First-principles data

Ga$_6$AsP$_2$Sb$_3$ (No. 12) by HSE06 → calculated VBM–CBM gap 0.00 eV
BaPb$_2$S$_3$ (No. 164) by PBE0 → calculated VBM–CBM gap 2.37 eV
SnSiO4 (I-4) by HSE06 → calculated VBM–CBM gap 5.24 eV
tetragonal Mg2BeHgTe4 (P-42m, tetragonal) by LDA → calculated VBM–CBM gap 0.88 eV
Al4GaN3O3 (Pmm2) by MS0 → calculated VBM–CBM gap 3.62 eV
Rb$_2$LiIrBr$_6$ (No. 164), +2.4% biaxial strain parallel to (11$\bar{2}$0) by RS-DDH → calculated VBM–CBM gap 4.35 eV
CrPt$_2$Pd (No. 123) by HSE03 → calculated VBM–CBM gap 0.00 eV
ScGa2AlSb4 (C2/m) by HSE06 → calculated VBM–CBM gap 0.00 eV
AlB$_4$N$_5$ (No. 82), +4.5% biaxial strain parallel to (001), zero out-of-plane strain by DSH → calculated VBM–CBM gap 5.53 eV
Cd$_2$SbI (No. 122) by HSE06 → calculated VBM–CBM gap 1.40 eV
MgLi$_2$SiTe$_4$ (No. 121) by LDA → calculated VBM–CBM gap 1.47 eV
Cu$_2$CdSnSSe$_3$ (No. 8) by HSE06 → calculated VBM–CBM gap 0.82 eV
TiS (P63/mmc) by HSE06 → calculated VBM–CBM gap 0.00 eV
BaLaS$_2$F (No. 129), +1% biaxial strain parallel to (100) by r²SCAN+D4 → calculated VBM–CBM gap 0.81 eV
SbScO$_3$ (No. 160) by SCAN0 → calculated VBM–CBM gap 5.59 eV
Ag2PbTe3 (Imm2) by HSE06 → calculated VBM–CBM gap 0.00 eV
Sc$_2$TiZn (No. 123) by HISS → calculated VBM–CBM gap 0.00 eV
Na$_2$NiZnO$_4$ (No. 10) by HISS (remark: doubtful) → calculated VBM–CBM gap 1.84 eV
cubic Sr3AsBr3 (Pm-3m, cubic) by DD-r²SCANH → calculated VBM–CBM gap 3.11 eV
AlInSe$_2$ (No. 8) by r²SCAN0 → calculated VBM–CBM gap 1.14 eV
Pt2Cu3Al3 (P-62m), on the lattice of Ni2Cu3Al3 by HSE06 → calculated VBM–CBM gap 0.00 eV
Al$_7$As$_5$Sb$_2$ (No. 119) by CAM-B3LYP (remark: doubtful: the k-mesh, or the interpolation on it, may be too coarse) → calculated VBM–CBM gap 6.41 eV
Cs$_2$AgAuTiS$_4$ (No. 21), P = 2 GPa by HSE06 → calculated VBM–CBM gap 2.09 eV
NbCoSi (No. 216) by rSCAN → calculated VBM–CBM gap 1.06 eV